Relaxed structures from a DFT study of these cases:
- a 2-atom Fe cluster on monolayer MoTe2
- a single Fe adatom on monolayer MoTe2
- a 3-atom Fe cluster on monolayer MoTe2
- a 4-atom Fe cluster on monolayer MoTe2
- a 5-atom Fe cluster on monolayer MoTe2
- a 6-atom Fe cluster on monolayer MoTe2

They can include metastable forms and reference structures, such as a clean host or a free molecule. Learned potentials proposed many of the starting structures, and made any amorphous part.

A slab (FeMo16Te32, net moment 2 μB), relaxed in r2SCAN+rVV10:
49
Lattice="14.1584 0 0 7.0792 12.2615 0 0 0 22.1" pbc="T T F"
Te 7.19 4.151 1.884
Te 14.049 4.15 1.881
Te 10.619 10.092 1.881
Te 8.852 1.034 1.991
Te 12.385 1.034 1.99
Te 10.62 4.088 2.009
Te 5.321 7.149 1.992
Te 15.915 7.149 1.992
Te 8.85 7.154 2.009
Te 12.388 7.152 2.007
Te 7.088 10.209 1.99
Te 14.149 10.208 1.992
Te 17.699 10.219 2.032
Te 1.757 1.014 2.067
Te 5.321 1.015 2.067
Te 3.539 4.101 2.067
Mo 10.619 0.042 3.794
Fe 3.539 2.043 3.8
Mo 8.828 3.095 3.794
Mo 12.412 3.093 3.794
Mo 5.602 3.235 3.794
Mo 15.635 3.236 3.794
Mo 7.095 6.098 3.794
Mo 10.622 6.133 3.794
Mo 14.143 6.095 3.794
Mo 17.697 6.19 3.794
Mo 5.346 9.176 3.794
Mo 8.885 9.203 3.794
Mo 12.349 9.2 3.794
Mo 15.894 9.176 3.794
Mo 10.62 11.922 3.794
Mo 14.21 12.231 3.794
Mo 21.183 12.23 3.794
Te 1.756 1.014 5.523
Te 5.323 1.014 5.523
Te 3.539 4.102 5.523
Te 8.852 1.034 5.596
Te 12.385 1.034 5.597
Te 10.62 4.088 5.578
Te 5.321 7.149 5.596
Te 15.915 7.15 5.596
Te 8.851 7.154 5.579
Te 12.388 7.152 5.581
Te 7.088 10.209 5.597
Te 14.149 10.207 5.596
Te 17.699 10.219 5.556
Te 7.19 4.152 5.704
Te 14.049 4.151 5.707
Te 10.619 10.092 5.707

A slab (FeMo16Te32, net moment 2 μB), relaxed in PBEsol:
49
Lattice="13.9651 0 0 6.9826 12.0942 0 0 0 21.7983" pbc="T T F"
Te 7.097 4.098 1.809
Te 13.85 4.098 1.811
Te 10.474 9.946 1.811
Te 8.73 1.022 1.927
Te 12.218 1.021 1.927
Te 10.473 4.03 1.948
Te 5.25 7.049 1.928
Te 15.698 7.049 1.928
Te 8.727 7.055 1.948
Te 12.22 7.055 1.947
Te 6.993 10.071 1.927
Te 13.954 10.071 1.928
Te 1.745 1.007 2.027
Te 5.238 1.008 2.027
Te 3.492 4.032 2.027
Te 17.457 10.079 1.973
Mo 10.473 0.043 3.742
Mo 8.702 3.055 3.742
Mo 12.245 3.054 3.741
Mo 5.547 3.203 3.743
Mo 15.401 3.203 3.742
Mo 6.997 6.009 3.741
Mo 10.474 6.047 3.741
Mo 13.949 6.011 3.741
Mo 17.457 6.111 3.743
Mo 5.274 9.049 3.742
Mo 15.674 9.049 3.741
Mo 8.767 9.077 3.741
Mo 12.181 9.075 3.741
Mo 10.475 11.737 3.742
Mo 14.021 12.063 3.743
Mo 20.891 12.062 3.743
Fe 3.492 2.016 3.768
Te 1.74 1.005 5.467
Te 5.244 1.005 5.467
Te 3.491 4.038 5.468
Te 10.473 4.031 5.534
Te 8.728 7.055 5.534
Te 12.22 7.055 5.536
Te 17.457 10.079 5.51
Te 8.731 1.023 5.556
Te 12.217 1.022 5.556
Te 5.252 7.05 5.555
Te 15.697 7.05 5.555
Te 6.994 10.069 5.556
Te 13.954 10.069 5.555
Te 7.099 4.099 5.674
Te 13.849 4.098 5.672
Te 10.474 9.944 5.672

A slab (FeMo16Te32, net moment 2 μB), relaxed in rev-vdW-DF2:
49
Lattice="14.1524 0 0 7.0762 12.2564 0 0 0 22.0907" pbc="T T F"
Te 7.185 4.148 1.859
Te 14.043 4.148 1.861
Te 10.614 10.088 1.861
Te 8.847 1.034 1.973
Te 12.382 1.034 1.972
Te 10.614 4.085 1.993
Te 5.319 7.144 1.973
Te 8.845 7.149 1.993
Te 12.383 7.149 1.991
Te 15.91 7.144 1.973
Te 7.086 10.206 1.972
Te 14.142 10.206 1.973
Te 17.691 10.214 2.018
Te 1.764 1.018 2.06
Te 5.312 1.019 2.059
Te 3.539 4.091 2.059
Mo 10.614 0.043 3.792
Fe 3.539 2.043 3.807
Mo 8.819 3.095 3.792
Mo 12.409 3.094 3.792
Mo 5.607 3.238 3.793
Mo 15.622 3.238 3.793
Mo 7.09 6.09 3.792
Mo 10.614 6.129 3.792
Mo 14.137 6.092 3.792
Mo 17.691 6.189 3.793
Mo 5.345 9.171 3.792
Mo 8.883 9.2 3.792
Mo 12.345 9.197 3.792
Mo 15.884 9.171 3.792
Mo 10.615 11.911 3.793
Mo 14.206 12.226 3.793
Mo 21.175 12.225 3.793
Te 1.761 1.017 5.531
Te 5.316 1.017 5.531
Te 3.538 4.095 5.532
Te 8.848 1.035 5.611
Te 12.381 1.034 5.612
Te 10.614 4.086 5.591
Te 5.32 7.145 5.611
Te 8.845 7.149 5.591
Te 12.383 7.149 5.592
Te 15.909 7.145 5.611
Te 7.086 10.205 5.612
Te 14.142 10.205 5.611
Te 17.691 10.214 5.567
Te 7.186 4.149 5.725
Te 14.042 4.149 5.723
Te 10.614 10.087 5.723

A slab (Fe2Mo16Te32, net moment 6 μB), relaxed in r2SCAN+rVV10:
50
Lattice="14.1584 0 0 7.0792 12.2615 0 0 0 22.1" pbc="T T F"
Te 1.765 1.02 2.008
Te 5.305 1.022 1.974
Te 8.858 1.023 1.983
Te 12.381 1.018 2.004
Te 3.536 4.084 1.973
Te 7.084 4.09 1.987
Te 10.621 4.091 1.992
Te 14.154 4.088 1.995
Te 12.394 7.148 1.992
Te 5.319 7.16 1.977
Te 8.852 7.153 1.984
Te 15.925 7.167 2.038
Te 7.072 10.215 2.003
Te 10.617 10.214 1.987
Te 14.171 10.207 2.034
Te 17.68 10.208 2.046
Mo 7.082 0.044 3.774
Mo 10.605 0.02 3.81
Mo 5.302 3.062 3.768
Mo 8.853 3.06 3.783
Mo 12.389 3.066 3.792
Mo 15.93 3.077 3.789
Mo 3.585 6.116 3.767
Mo 7.079 6.14 3.78
Mo 10.609 6.136 3.779
Mo 14.139 6.119 3.807
Mo 5.319 9.172 3.805
Mo 8.852 9.191 3.786
Mo 12.365 9.178 3.79
Mo 10.631 12.258 3.787
Mo 21.227 12.257 3.798
Mo 15.927 9.193 3.856
Te 1.776 1.024 5.575
Te 5.303 1.046 5.58
Te 8.837 1.04 5.598
Te 12.392 1.037 5.595
Te 3.556 4.077 5.578
Te 7.076 4.088 5.561
Te 10.611 4.093 5.577
Te 14.153 4.069 5.594
Te 5.32 7.134 5.596
Te 8.845 7.148 5.583
Te 15.94 7.071 5.604
Te 12.399 7.163 5.624
Te 7.096 10.211 5.588
Te 10.608 10.216 5.588
Te 14.087 10.265 5.608
Te 17.759 10.253 5.625
Fe 15.919 9.198 7.078
Fe 13.91 8.254 7.622

A slab (Fe2Mo16Te32, net moment 6 μB), relaxed in r2SCAN+rVV10:
50
Lattice="14.1584 0 0 7.0792 12.2615 0 0 0 22.1" pbc="T T F"
Te 1.774 1.022 1.979
Te 5.311 1.022 1.991
Te 8.853 1.014 1.986
Te 12.386 1.035 2.04
Te 3.531 4.087 1.988
Te 7.078 4.087 1.976
Te 5.31 7.151 2.003
Te 8.849 7.154 1.974
Te 12.397 7.159 1.987
Te 15.924 7.151 1.993
Te 7.078 10.219 1.984
Te 10.62 10.219 1.99
Te 14.159 10.219 1.987
Te 17.698 10.224 1.997
Te 10.648 4.074 2.064
Te 14.137 4.08 2.051
Mo 3.533 0.003 3.782
Mo 1.788 3.041 3.791
Mo 8.805 3.038 3.785
Mo 5.31 3.074 3.777
Mo 7.095 6.123 3.784
Mo 17.688 6.126 3.789
Mo 10.62 6.19 3.786
Mo 14.151 6.166 3.807
Mo 8.842 9.189 3.775
Mo 12.392 9.197 3.785
Mo 15.927 9.195 3.785
Mo 19.47 9.205 3.788
Mo 7.109 12.251 3.784
Mo 14.165 12.26 3.784
Mo 17.674 12.255 3.81
Mo 12.409 3.035 3.874
Te 12.391 0.908 5.633
Te 1.779 1.012 5.598
Te 5.309 1.022 5.568
Te 8.831 1.018 5.605
Te 3.553 4.083 5.581
Te 7.06 4.088 5.587
Te 10.541 4.138 5.573
Te 14.24 4.142 5.622
Te 5.314 7.149 5.571
Te 8.836 7.173 5.591
Te 12.384 7.178 5.603
Te 15.941 7.171 5.591
Te 7.093 10.204 5.582
Te 10.616 10.22 5.569
Te 14.156 10.223 5.58
Te 17.689 10.196 5.588
Fe 12.433 3.01 7.007
Fe 10.783 3.666 8.252

A slab (Fe2Mo16Te32, net moment 6 μB), relaxed in r2SCAN+rVV10:
50
Lattice="14.1584 0 0 7.0792 12.2615 0 0 0 22.1" pbc="T T F"
Te 1.791 1.009 1.991
Te 12.377 1.016 1.988
Te 3.535 4.081 1.954
Te 7.088 4.089 1.969
Te 10.609 4.078 1.988
Te 14.155 4.081 1.988
Te 5.316 7.159 1.963
Te 8.853 7.161 1.975
Te 12.389 7.167 1.986
Te 15.918 7.157 1.957
Te 7.086 10.218 1.974
Te 10.629 10.22 2.008
Te 17.708 10.225 1.959
Te 5.348 0.997 2.088
Te 8.798 0.99 2.097
Te 14.154 10.267 2.08
Mo 17.692 6.128 3.741
Mo 1.781 3.061 3.775
Mo 5.312 3.134 3.771
Mo 8.833 3.106 3.805
Mo 12.38 3.06 3.782
Mo 7.083 6.129 3.763
Mo 10.62 6.132 3.771
Mo 14.158 6.136 3.773
Mo 8.839 9.196 3.779
Mo 12.365 9.182 3.811
Mo 15.99 9.184 3.759
Mo 19.464 9.204 3.764
Mo 10.598 12.239 3.817
Mo 17.725 12.216 3.798
Mo 7.082 12.26 3.771
Mo 14.142 12.25 3.962
Te 5.304 7.153 5.541
Te 1.74 1.026 5.585
Te 12.412 1.015 5.576
Te 8.964 1.087 5.646
Te 3.522 4.13 5.564
Te 7.071 4.123 5.593
Te 10.631 4.111 5.581
Te 14.162 4.087 5.564
Te 8.839 7.147 5.563
Te 12.381 7.12 5.583
Te 15.951 7.133 5.553
Te 7.066 10.214 5.567
Te 10.604 10.193 5.618
Te 17.715 10.193 5.598
Te 5.178 1.161 5.672
Te 14.189 10.03 5.703
Fe 14.137 12.242 6.813
Fe 12.264 11.297 7.52

A slab (Fe2Mo16Te32, net moment 6 μB), relaxed in r2SCAN+rVV10:
50
Lattice="14.1584 0 0 7.0792 12.2615 0 0 0 22.1" pbc="T T F"
Te 1.782 1.016 2.002
Te 5.306 1.023 1.994
Te 8.85 1.029 2
Te 12.396 1.019 1.982
Te 3.537 4.081 1.988
Te 7.078 4.096 1.998
Te 10.617 4.098 1.996
Te 14.158 4.083 1.98
Te 5.311 7.146 1.985
Te 12.388 7.139 1.965
Te 15.928 7.146 1.979
Te 10.605 10.216 2.042
Te 14.158 10.224 1.971
Te 17.7 10.223 1.969
Te 8.846 7.187 2.065
Te 7.106 10.204 2.055
Mo 3.549 0.02 3.815
Mo 7.073 0 3.785
Mo 14.156 0.034 3.792
Mo 5.311 3.064 3.788
Mo 8.847 3.078 3.793
Mo 12.392 3.062 3.779
Mo 15.918 3.074 3.778
Mo 3.542 6.127 3.778
Mo 7.045 6.124 3.811
Mo 10.656 6.136 3.8
Mo 14.148 6.129 3.774
Mo 12.42 9.154 3.762
Mo 15.93 9.203 3.76
Mo 19.42 9.171 3.783
Mo 17.707 12.254 3.783
Mo 8.872 9.213 3.883
Te 1.771 1.026 5.621
Te 5.332 1.04 5.595
Te 8.853 1.02 5.573
Te 12.38 1.033 5.588
Te 3.531 4.091 5.574
Te 7.068 4.071 5.595
Te 10.635 4.077 5.582
Te 14.155 4.094 5.575
Te 5.279 7.144 5.599
Te 8.848 7.073 5.62
Te 12.412 7.149 5.599
Te 15.923 7.154 5.556
Te 14.176 10.207 5.564
Te 17.663 10.216 5.58
Te 6.961 10.252 5.638
Te 10.73 10.252 5.625
Fe 8.864 9.227 7
Fe 8.471 11.348 7.57

A slab (Fe2Mo16Te32, net moment 6 μB), relaxed in r2SCAN+rVV10:
50
Lattice="14.1584 0 0 7.0792 12.2615 0 0 0 22.1" pbc="T T F"
Te 8.845 1.045 1.939
Te 12.394 1.042 1.94
Te 7.131 4.118 1.918
Te 14.108 4.116 1.917
Te 5.323 7.139 1.94
Te 15.914 7.138 1.94
Te 7.098 10.213 1.94
Te 10.619 10.157 1.918
Te 14.137 10.21 1.939
Te 10.621 4.085 1.988
Te 8.847 7.153 1.991
Te 12.392 7.152 1.989
Te 17.695 10.22 1.964
Te 1.791 1.032 2.175
Te 5.29 1.033 2.175
Te 3.541 4.064 2.175
Mo 10.619 0.048 3.73
Mo 5.346 9.175 3.73
Mo 15.887 9.173 3.73
Mo 8.833 3.083 3.779
Mo 12.407 3.078 3.778
Mo 7.079 6.109 3.778
Mo 10.622 6.129 3.772
Mo 14.157 6.108 3.778
Mo 17.698 6.253 3.763
Mo 8.868 9.206 3.778
Mo 12.366 9.201 3.779
Mo 14.266 12.199 3.758
Mo 21.133 12.201 3.762
Mo 5.572 3.218 3.879
Mo 15.666 3.216 3.878
Mo 10.619 11.957 3.879
Fe 3.54 2.043 4.303
Te 17.695 10.22 5.482
Te 8.896 1.023 5.565
Te 12.34 1.021 5.567
Te 10.621 4.087 5.56
Te 5.332 7.197 5.568
Te 8.848 7.152 5.556
Te 12.39 7.151 5.56
Te 15.904 7.196 5.568
Te 7.052 10.176 5.567
Te 14.182 10.176 5.566
Te 1.589 0.915 5.679
Te 5.492 0.915 5.681
Te 7.223 4.171 5.706
Te 14.016 4.169 5.705
Te 3.54 4.299 5.677
Te 10.618 10.051 5.706
Fe 3.54 2.046 6.775

A slab (Fe2Mo16Te32, net moment 4 μB), relaxed in r2SCAN+rVV10:
50
Lattice="14.1584 0 0 7.0792 12.2615 0 0 0 22.1" pbc="T T F"
Te 1.591 1.122 1.83
Te 10.615 10.011 1.823
Te 12.337 1.049 1.92
Te 8.883 1.082 1.928
Te 7.149 4.087 1.926
Te 14.135 4.14 1.939
Te 8.846 7.094 1.92
Te 12.421 7.106 1.941
Te 7.045 10.198 1.903
Te 10.635 4.096 1.996
Te 5.287 7.101 1.973
Te 15.921 7.15 2.001
Te 17.641 10.225 1.974
Te 3.579 3.991 2.146
Te 14.095 10.299 2.146
Te 5.257 0.988 2.304
Mo 10.129 11.97 3.603
Mo 14.088 0.009 3.686
Mo 8.823 9.131 3.685
Mo 19.454 9.188 3.717
Mo 10.614 0.05 3.757
Mo 8.876 3.081 3.806
Mo 12.427 3.077 3.763
Mo 15.739 3.101 3.827
Mo 7.119 6.102 3.756
Mo 14.146 6.122 3.807
Mo 17.68 6.133 3.798
Mo 10.645 6.156 3.763
Mo 12.32 9.019 3.827
Mo 15.92 9.18 3.8
Mo 7.356 0.163 3.912
Mo 5.591 3.224 3.91
Fe 3.666 1.82 4.464
Fe 12.259 11.465 4.475
Te 12.4 1.019 5.54
Te 5.327 7.165 5.534
Te 8.851 7.164 5.539
Te 7.057 10.205 5.471
Te 17.719 10.228 5.534
Te 1.595 0.964 5.646
Te 3.549 4.131 5.648
Te 10.671 4.117 5.552
Te 15.928 7.152 5.599
Te 9.06 1.114 5.706
Te 14.093 4.12 5.655
Te 7.265 4.225 5.705
Te 12.383 7.081 5.651
Te 10.48 10.093 5.65
Te 14.201 10.204 5.65
Te 5.681 1.24 5.95

A slab (Fe2Mo16Te32, net moment 6 μB), relaxed in PBEsol:
50
Lattice="13.9651 0 0 6.9826 12.0942 0 0 0 21.7983" pbc="T T F"
Te 1.758 1.001 1.918
Te 12.206 1.003 1.925
Te 3.491 4.026 1.899
Te 6.99 4.034 1.911
Te 10.463 4.024 1.927
Te 13.962 4.03 1.931
Te 5.245 7.06 1.913
Te 8.73 7.062 1.92
Te 12.22 7.068 1.921
Te 15.706 7.056 1.902
Te 6.986 10.076 1.918
Te 10.479 10.081 1.932
Te 17.463 10.082 1.908
Te 5.276 0.983 2.015
Te 8.678 0.978 2.03
Te 13.963 10.124 2.014
Mo 0.003 0.001 3.716
Mo 1.759 3.018 3.722
Mo 12.21 3.018 3.731
Mo 5.241 3.084 3.724
Mo 6.988 6.042 3.721
Mo 10.477 6.05 3.719
Mo 17.452 6.042 3.699
Mo 13.966 6.058 3.725
Mo 15.768 9.05 3.721
Mo 8.726 9.074 3.727
Mo 12.189 9.059 3.748
Mo 19.197 9.079 3.721
Mo 10.447 12.073 3.745
Mo 17.483 12.055 3.749
Mo 8.71 3.064 3.752
Mo 13.947 12.081 3.893
Te 1.718 1.011 5.538
Te 12.246 1.004 5.537
Te 13.969 4.031 5.52
Te 3.476 4.067 5.527
Te 10.486 4.057 5.539
Te 12.209 7.029 5.54
Te 15.735 7.028 5.524
Te 5.235 7.054 5.508
Te 8.723 7.054 5.524
Te 6.976 10.078 5.524
Te 5.089 1.126 5.633
Te 8.845 1.075 5.591
Te 6.973 4.057 5.558
Te 13.998 9.887 5.643
Te 10.473 10.078 5.568
Te 17.471 10.059 5.56
Fe 13.929 12.071 6.722
Fe 12.152 11.135 7.427

A slab (Fe2Mo16Te32, net moment 6 μB), relaxed in rev-vdW-DF2:
50
Lattice="14.1524 0 0 7.0762 12.2564 0 0 0 22.0907" pbc="T T F"
Te 3.536 4.079 1.941
Te 15.915 7.151 1.942
Te 17.699 10.22 1.949
Te 1.782 1.013 1.966
Te 12.37 1.017 1.971
Te 7.084 4.088 1.954
Te 10.604 4.077 1.971
Te 14.149 4.082 1.976
Te 5.315 7.153 1.953
Te 8.848 7.158 1.962
Te 12.383 7.164 1.967
Te 7.083 10.213 1.961
Te 10.62 10.215 1.981
Te 5.343 1 2.06
Te 8.796 0.992 2.075
Te 14.151 10.254 2.06
Mo 17.684 6.123 3.745
Mo 0.002 0.002 3.769
Mo 1.781 3.059 3.774
Mo 5.312 3.128 3.771
Mo 8.828 3.104 3.802
Mo 12.373 3.058 3.783
Mo 7.082 6.125 3.768
Mo 10.617 6.13 3.77
Mo 14.153 6.139 3.774
Mo 8.842 9.195 3.779
Mo 12.354 9.181 3.804
Mo 15.983 9.169 3.768
Mo 19.457 9.2 3.767
Mo 10.589 12.235 3.801
Mo 17.717 12.218 3.8
Mo 14.132 12.243 3.944
Te 1.741 1.025 5.597
Te 12.408 1.017 5.595
Te 3.523 4.122 5.581
Te 7.068 4.114 5.611
Te 10.624 4.11 5.596
Te 14.156 4.087 5.577
Te 5.304 7.149 5.561
Te 8.839 7.147 5.581
Te 12.373 7.121 5.597
Te 15.946 7.122 5.578
Te 7.068 10.212 5.581
Te 10.612 10.211 5.629
Te 17.71 10.192 5.613
Te 5.164 1.141 5.69
Te 8.954 1.085 5.652
Te 14.188 10.027 5.695
Fe 14.11 12.229 6.809
Fe 12.33 11.294 7.558

A slab (Fe2Mo16Te32, net moment 4 μB), relaxed in PBEsol:
50
Lattice="13.9651 0 0 6.9826 12.0942 0 0 0 21.7983" pbc="T T F"
Te 13.907 4.065 1.832
Te 8.72 1.025 1.886
Te 12.233 1.024 1.884
Te 10.465 4.032 1.914
Te 7.023 4.054 1.864
Te 5.247 7.036 1.892
Te 15.702 7.034 1.885
Te 8.72 7.059 1.926
Te 12.213 7.062 1.915
Te 10.474 10.032 1.862
Te 7.003 10.076 1.888
Te 13.945 10.074 1.885
Te 17.462 10.074 1.892
Te 1.782 1.018 2.119
Te 5.208 1.025 2.124
Te 3.503 3.993 2.121
Mo 10.477 0.027 3.674
Mo 8.719 3.042 3.727
Mo 12.225 3.05 3.713
Mo 6.988 6.028 3.731
Mo 10.473 6.048 3.714
Mo 13.945 6.031 3.714
Mo 17.454 6.152 3.727
Mo 5.267 9.054 3.684
Mo 8.746 9.076 3.73
Mo 12.199 9.07 3.726
Mo 15.687 9.053 3.676
Mo 14.058 12.035 3.717
Mo 20.855 12.035 3.724
Mo 5.498 3.161 3.842
Mo 15.44 3.183 3.797
Mo 10.484 11.8 3.838
Fe 3.488 2.011 4.293
Te 8.788 1.007 5.516
Te 12.163 1.019 5.513
Te 10.476 4.038 5.516
Te 5.261 7.096 5.526
Te 8.732 7.054 5.518
Te 12.214 7.051 5.516
Te 15.672 7.097 5.517
Te 6.961 10.034 5.528
Te 13.993 10.025 5.52
Te 17.458 10.078 5.453
Te 1.536 0.94 5.604
Te 13.822 4.114 5.645
Te 3.463 4.243 5.614
Te 5.495 0.875 5.684
Te 7.128 4.115 5.667
Te 10.473 9.916 5.665
Fe 3.534 1.978 6.527

A slab (Fe2Mo16Te32, net moment 4 μB), relaxed in rev-vdW-DF2:
50
Lattice="14.1524 0 0 7.0762 12.2564 0 0 0 22.0907" pbc="T T F"
Te 8.835 1.036 1.937
Te 12.394 1.036 1.937
Te 7.113 4.106 1.907
Te 14.115 4.107 1.907
Te 5.318 7.136 1.931
Te 15.911 7.137 1.931
Te 7.096 10.219 1.932
Te 10.614 10.156 1.882
Te 14.133 10.219 1.932
Te 17.691 10.22 1.941
Te 10.614 4.077 1.968
Te 8.842 7.144 1.958
Te 12.386 7.144 1.958
Te 1.793 1.044 2.154
Te 5.283 1.044 2.154
Te 3.538 4.058 2.155
Mo 10.614 0.035 3.738
Mo 5.334 9.18 3.73
Mo 15.895 9.18 3.73
Mo 8.832 3.076 3.779
Mo 12.397 3.076 3.779
Mo 7.087 6.112 3.774
Mo 10.614 6.128 3.762
Mo 14.142 6.112 3.774
Mo 17.691 6.236 3.769
Mo 8.868 9.186 3.764
Mo 12.361 9.187 3.764
Mo 14.241 12.205 3.781
Mo 21.14 12.205 3.781
Mo 5.544 3.211 3.884
Mo 15.684 3.211 3.884
Mo 10.614 11.96 3.85
Fe 3.537 2.042 4.392
Te 17.691 10.214 5.513
Te 8.893 1.024 5.584
Te 12.336 1.025 5.584
Te 10.614 4.09 5.572
Te 8.851 7.147 5.57
Te 12.377 7.147 5.57
Te 5.338 7.197 5.574
Te 15.891 7.198 5.574
Te 7.059 10.161 5.573
Te 14.17 10.161 5.574
Te 1.602 0.887 5.686
Te 5.474 0.888 5.686
Te 7.21 4.163 5.712
Te 14.018 4.163 5.712
Te 3.539 4.358 5.738
Te 10.614 10.058 5.697
Fe 3.537 2.088 6.657

A slab (Fe3Mo16Te32, net moment 8 μB), relaxed in r2SCAN+rVV10:
51
Lattice="14.1584 0 0 7.0792 12.2615 0 0 0 22.1" pbc="T T F"
Te 1.768 1.038 2
Te 5.302 1.037 1.994
Te 8.856 1.013 1.99
Te 12.38 1.012 2.002
Te 7.08 4.057 1.972
Te 10.622 4.077 1.983
Te 14.16 4.074 1.979
Te 15.949 7.139 2.048
Te 8.861 7.159 1.952
Te 12.399 7.152 1.973
Te 7.076 10.219 1.979
Te 10.613 10.227 1.998
Te 14.146 10.231 1.965
Te 17.696 10.22 1.981
Te 3.542 4.125 2.087
Te 5.285 7.128 2.075
Mo 3.538 0.015 3.793
Mo 7.071 0 3.777
Mo 5.354 3.052 3.817
Mo 8.847 3.059 3.78
Mo 12.396 3.067 3.785
Mo 15.883 3.067 3.812
Mo 7.164 6.079 3.759
Mo 10.619 6.14 3.759
Mo 14.126 6.091 3.78
Mo 8.836 9.186 3.779
Mo 12.398 9.198 3.776
Mo 15.91 9.246 3.772
Mo 19.465 9.249 3.792
Mo 17.688 12.246 3.795
Mo 7.084 12.253 3.785
Mo 17.667 6.149 3.91
Te 1.755 1.008 5.591
Te 5.322 1 5.594
Te 8.845 1.022 5.578
Te 12.384 1.02 5.575
Te 3.543 3.991 5.638
Te 7.114 4.08 5.603
Te 10.619 4.092 5.56
Te 14.131 4.082 5.613
Te 8.884 7.146 5.576
Te 12.363 7.149 5.566
Te 5.49 7.204 5.601
Te 15.79 7.253 5.617
Te 7.091 10.231 5.591
Te 10.615 10.213 5.565
Te 14.137 10.243 5.578
Te 17.678 10.189 5.62
Fe 17.692 6.239 6.889
Fe 17.102 8.278 7.75
Fe 5.004 7.384 8.151

A slab (Fe3Mo16Te32, net moment 6 μB), relaxed in r2SCAN+rVV10:
51
Lattice="14.1584 0 0 7.0792 12.2615 0 0 0 22.1" pbc="T T F"
Te 7.148 4.12 1.899
Te 14.089 4.122 1.897
Te 5.322 7.162 1.947
Te 15.915 7.164 1.949
Te 10.619 10.107 1.903
Te 1.606 0.964 1.99
Te 5.474 0.966 1.997
Te 8.858 1.042 1.994
Te 12.377 1.042 1.99
Te 10.619 4.095 1.959
Te 3.542 4.152 2.048
Te 8.841 7.142 1.965
Te 12.396 7.146 1.966
Te 7.077 10.209 1.973
Te 14.16 10.212 1.976
Te 17.697 10.205 1.967
Fe 3.538 1.901 3.13
Mo 10.62 0.002 3.745
Mo 8.856 3.127 3.78
Mo 12.384 3.125 3.779
Mo 5.593 3.186 3.833
Mo 15.648 3.189 3.828
Mo 7.075 6.107 3.754
Mo 10.619 6.122 3.756
Mo 14.161 6.107 3.755
Mo 17.699 6.243 3.764
Mo 5.332 9.182 3.759
Mo 8.832 9.167 3.769
Mo 12.406 9.172 3.771
Mo 15.904 9.185 3.761
Mo 10.602 11.923 3.839
Mo 14.249 12.196 3.825
Mo 21.146 12.198 3.818
Fe 3.546 1.954 5.25
Te 8.828 7.111 5.544
Te 12.41 7.113 5.543
Te 17.699 10.207 5.534
Te 8.944 1.043 5.564
Te 12.298 1.042 5.562
Te 10.621 4.117 5.581
Te 5.328 7.179 5.564
Te 15.909 7.179 5.564
Te 7.065 10.173 5.591
Te 14.172 10.172 5.596
Te 7.193 4.188 5.691
Te 14.048 4.185 5.689
Te 3.538 4.323 5.66
Te 10.618 9.858 5.723
Te 1.332 1.107 5.87
Te 5.757 1.11 5.888
Fe 10.622 12.217 6.409

A slab (Fe3Mo16Te32, net moment 6 μB), relaxed in r2SCAN+rVV10:
51
Lattice="14.1584 0 0 7.0792 12.2615 0 0 0 22.1" pbc="T T F"
Te 1.793 0.941 1.894
Te 5.288 0.938 1.888
Te 8.824 1.036 1.913
Te 12.417 1.038 1.912
Te 7.138 4.146 1.894
Te 10.619 4.122 1.91
Te 14.101 4.148 1.895
Te 5.39 7.173 1.895
Te 15.845 7.177 1.887
Te 7.11 10.201 1.91
Te 14.127 10.2 1.909
Te 17.697 10.19 1.912
Te 12.393 7.149 2.003
Te 8.845 7.15 1.999
Te 10.618 10.224 2.003
Te 3.539 4.087 2.464
Mo 10.621 0.001 3.663
Mo 8.875 3.099 3.702
Mo 12.363 3.1 3.704
Mo 5.351 9.202 3.702
Mo 15.884 9.202 3.702
Mo 7.096 12.222 3.704
Mo 14.141 12.221 3.702
Mo 5.656 2.857 3.757
Mo 15.58 2.864 3.762
Mo 7.099 6.142 3.842
Mo 10.617 6.12 3.774
Mo 14.146 6.143 3.843
Mo 17.689 6.535 3.757
Mo 8.839 9.2 3.774
Mo 12.399 9.202 3.774
Mo 10.622 12.244 3.843
Fe 3.539 2.586 4.916
Fe 4.835 4.835 4.908
Fe 16.397 4.837 4.916
Te 8.869 1.01 5.458
Te 12.37 1.011 5.461
Te 10.618 4.065 5.541
Te 7.059 10.228 5.54
Te 14.177 10.229 5.541
Te 17.697 10.241 5.458
Te 8.873 7.167 5.59
Te 12.365 7.166 5.586
Te 10.619 10.19 5.587
Te 1.669 0.917 5.675
Te 5.414 0.917 5.676
Te 7.217 4.05 5.669
Te 14.017 4.052 5.675
Te 5.346 7.29 5.668
Te 15.891 7.296 5.677
Te 3.541 4.088 7.026

A slab (Fe3Mo16Te32, net moment 8 μB), relaxed in PBEsol:
51
Lattice="13.9651 0 0 6.9826 12.0942 0 0 0 21.7983" pbc="T T F"
Te 1.746 1.028 1.935
Te 5.23 1.03 1.938
Te 8.735 0.997 1.924
Te 12.208 0.993 1.939
Te 6.982 4.003 1.903
Te 10.473 4.019 1.917
Te 13.966 4.017 1.91
Te 8.737 7.062 1.884
Te 12.23 7.055 1.906
Te 6.98 10.082 1.914
Te 10.47 10.088 1.939
Te 13.965 10.084 1.916
Te 17.454 10.072 1.928
Te 3.49 4.085 2.026
Te 5.209 7.035 2.021
Te 15.738 7.038 1.992
Mo 3.487 0.019 3.74
Mo 6.981 0.003 3.725
Mo 8.719 3.015 3.724
Mo 12.227 3.025 3.726
Mo 7.065 5.992 3.702
Mo 13.93 6.003 3.724
Mo 10.471 6.056 3.698
Mo 8.71 9.058 3.724
Mo 12.23 9.066 3.724
Mo 15.706 9.103 3.738
Mo 19.207 9.126 3.747
Mo 6.99 12.086 3.729
Mo 17.439 12.075 3.741
Mo 5.279 3.033 3.761
Mo 15.666 3.029 3.757
Mo 17.43 6.072 3.869
Te 1.731 0.998 5.548
Te 5.249 0.996 5.545
Te 8.724 1.01 5.537
Te 12.213 1.007 5.524
Te 10.473 4.035 5.509
Te 8.764 7.046 5.529
Te 12.188 7.047 5.521
Te 10.47 10.073 5.519
Te 13.946 10.103 5.537
Te 3.486 3.928 5.62
Te 7.015 4.029 5.563
Te 13.935 4.024 5.568
Te 5.428 7.115 5.555
Te 15.551 7.128 5.586
Te 17.451 10.047 5.593
Te 7.004 10.1 5.552
Fe 17.463 6.155 6.756
Fe 17.131 8.185 7.596
Fe 4.956 7.074 8.153
